DFT results

the reaction Al(Me-amd)Cl* → AlCl* + Me-amd* on Al/Ir-terminated IrAl(110), Me-amd: N,N'-dimethylacetamidinate by rev-vdW-DF2 => Al-N separation at the saddle point for the dissociating bond 2.99 Å, rigid-slab imaginary frequency at the first-order saddle point, given as a positive number 16 cm^-1, Bader charge on the adsorbate in the transition state (net) 0.51 e, ZPE correction to E_a,fwd -0.01 eV
reaction AlH(iPr-amd)* → AlH* + iPr-amd* on Al-terminated θ-CuAl2(001), iPr-amd: N,N'-diisopropylacetamidinate by rev-vdW-DF2 (remark: the saddle has no imaginary mode on a rigid slab) => Al-N separation at the saddle point for the dissociating bond 3.14 Å, ZPE correction to E_a,fwd -0.05 eV
Al(N(CH3)2)Br2* → AlBr2* + N(CH3)2* on the Al-terminated γ-TiAl(110) surface by rev-vdW-DF2 => Al-N separation at the saddle point for the dissociating bond 3.25 Å, rigid-slab imaginary frequency at the first-order saddle point, given as a positive number 81 cm^-1, Bader charge on the adsorbate in the transition state (net) -1.51 e, ZPE correction to E_a,fwd -0.05 eV
the reaction Al(Me-amd)Cl* → AlCl* + Me-amd* on Al-terminated RuAl(100), Me-amd: N,N'-dimethylacetamidinate by rev-vdW-DF2 => Al-N separation at the saddle point for the dissociating bond 2.79 Å, rigid-slab imaginary frequency at the first-order saddle point, given as a positive number 77 cm^-1, Bader charge on the adsorbate in the transition state (net) -1.34 e, ZPE correction to E_a,fwd 0.01 eV
reaction AlH3(N(CH3)3)* → AlH3* + N(CH3)3* on Al/Ni-terminated NiAl(110) precovered with 2.4 acac per nm², 1.64 nm² cell, acac: acetylacetonate by rev-vdW-DF2 => Al-N separation at the saddle point for the dissociating bond 2.74 Å, rigid-slab imaginary frequency at the first-order saddle point, given as a positive number 77 cm^-1, Bader charge on the adsorbate in the transition state (net) 0.55 e, ZPE correction to E_a,fwd -0.09 eV
ligand detachment step Al(N(CH3)3)(a) → Al(a) + N(CH3)3(a) on the Mo(110) slab by rev-vdW-DF2 => Al-N separation at the saddle point for the dissociating bond 3.19 Å, rigid-slab imaginary frequency at the first-order saddle point, given as a positive number 58 cm^-1, Bader charge on the adsorbate in the transition state (net) 0.50 e, ZPE correction to E_a,fwd -0.08 eV
Al(Me-amd)I2(ads) → AlI2(ads) + Me-amd(ads) on Al3Sc(111) (Al/Sc-terminated), Me-amd: N,N'-dimethylacetamidinate by rev-vdW-DF2 (remark: DFT didn't follow the whole path) => Al-N separation at the saddle point for the dissociating bond 2.47 Å, rigid-slab imaginary frequency at the first-order saddle point, given as a positive number 147 cm^-1, Bader charge on the adsorbate in the transition state (net) -1.65 e, ZPE correction to E_a,fwd -0.01 eV
the reaction Al(N(CH3)2)2(Me-amd)* → Al(N(CH3)2)2* + Me-amd* on Al/Co-terminated CoAl(110), Me-amd: N,N'-dimethylacetamidinate by rev-vdW-DF2 (remark: the program warned about an electronic state) => Al-N separation at the saddle point for the dissociating bond 2.64 Å, rigid-slab imaginary frequency at the first-order saddle point, given as a positive number 79 cm^-1, Bader charge on the adsorbate in the transition state (net) -0.16 e, ZPE correction to E_a,fwd -0.02 eV
reaction Al(N(CH3)2)3* → Al(N(CH3)2)2* + N(CH3)2* on Al-terminated Al3Ti(110) by rev-vdW-DF2 (remark: the saddle has no imaginary mode on a rigid slab; the barrier may be too low, as DFT didn't follow the whole path) => Al-N separation at the saddle point for the dissociating bond 3.37 Å, ZPE correction to E_a,fwd -0.03 eV